Simulation summary

With r²SCAN, we obtain for VF$_{3}$ (Im$\bar{3}$) a net moment of 0.50 μB per atom. With GGA-PBE, we obtain for α-BaAl$_{2}$Ge$_{2}$ a net moment of 0.00 μB per atom. With r2SCAN+D4, we obtain for AsO2F (P-1) a net moment of 0.00 μB per atom. With r2SCAN+rVV10, we obtain for TaBS (Cmcm) a net moment of 0.00 μB per atom. Calculations on Pb$_{2}$VTcO$_{6}$ (P4/mbm) with r²SCAN yield a net moment of 0.00 μB per atom. With r²SCAN, we obtain for Ti3FeCo2 (P4/mmm) a net moment of 0.30 μB per atom. With r2SCAN+U, we obtain for Dy$_{2}$VO$_{5}$ (P2$_{1}$/c) (remark: 4f moments left out) a net moment of 0.00 μB per atom. With r²SCAN, we obtain for BeVAsO6 (P1) a net moment of 0.00 μB per atom. Calculations on FeN2 (Pnnm) with r²SCAN yield a net moment of 0.62 μB per atom. Calculations on K$_{2}$MnCrF$_{6}$ (I4/mmm) with r²SCAN yield a net moment of 0.40 μB per atom. Calculations on NdTaS3 (Pma2) with GGA-PBE (remark: 4f moments left out) yield a net moment of 0.00 μB per atom. Calculations on BaP$_{2}$ (P2$_{1}$/c) with r2SCAN+rVV10 yield a net moment of 0.00 μB per atom. With r²SCAN, we obtain for Rh3Pb2Bi (P-62m) a net moment of 0.00 μB per atom. Calculations on GeV$_{2}$O$_{4}$ (Fd$\bar{3}$m) with r2SCAN+U yield a net moment of 0.00 μB per atom. With r2SCAN+rVV10, we obtain for CsLi$_{3}$Hg$_{2}$S$_{4}$ (I$\bar{4}$m2) a net moment of 0.00 μB per atom. Calculations on Sc$_{3}$Cu$_{4}$Sn$_{4}$ (P$\bar{4}$3m) with GGA-PBE yield a net moment of 0.00 μB per atom. With r2SCAN+rVV10, we obtain for CsC$_{2}$N$_{3}$ (P1) a net moment of 0.00 μB per atom. With r²SCAN, we obtain for KCdBi2 (I4/mmm) a net moment of 0.00 μB per atom. Calculations on UAu$_{4}$Al$_{4}$ (I4/mmm) with r²SCAN yield a net moment of 0.00 μB per atom. Calculations on Hf$_{5}$Ga$_{4}$ (P6$_{3}$/mcm) with r²SCAN (remark: the magnetic order is undecided) yield a net moment of 0.00 μB per atom. Calculations on LiPH3Cl (Pc) with r2SCAN+rVV10 yield a net moment of 0.00 μB per atom. Calculations on Ti$_{2}$TaC$_{2}$ (P6$_{3}$/mmc) with r²SCAN yield a net moment of 0.14 μB per atom. Calculations on NaLiCl$_{2}$ (P4/nmm) with r2SCAN0 yield a net moment of 0.00 μB per atom. Calculations on Ti$_{5}$Sn$_{3}$C (P6$_{3}$/mcm) with r²SCAN yield a net moment of 0.00 μB per atom.